Simulation summary

PBEsol predicts that a (10-11)-oriented rhombohedral In4NiPt2 surface in R-3m (7.2 Å film) has a work function φ of 4.21 eV.
PBEsol gives monoclinic MnO8PtS2 in C2/m (remark: doubtful) a magnetization M of 0.58 Bohr magnetons per atom.
HSE06 gives monoclinic Cu6NiSc2 in C2/m a calculated energy gap of 0.00 eV.
HSE06@PBE predicts that La_Y in hexagonal AuO2Y in P63/mmc (1 in 8) has a calculated largest E_g near the Fermi energy of 3.409 eV and a calculated gap between the highest occupied and lowest unoccupied levels of 3.409 eV.